DFT results

crystal	case	functional	remark	log₁₀ of the uptake-rate ratio of NiAl(110) to Si3N4 at 250 °C	log₁₀ of the uptake-rate ratio of NiAl(110) to Si3N4 at 400 °C
bare NiAl(110) versus amorphous Si3N4 with 4.3 NH2 and 4.3 NH per nm²	initial uptake of MoF6 with no inhibitor, precursor at 10 Pa	transition-state theory on optB88-vdW//r²SCAN+rVV10 (no better than guessing on published processes)	r2SCAN+rVV10 missed its lab check on sticking probabilities; first steps on ideal surfaces, not a film's selectivity; one patch of a glass that a learned potential made; the slab has a lower form; this approach missed its lab check on selectivity; uptake on NiAl(110) may be too high	0.5	1.8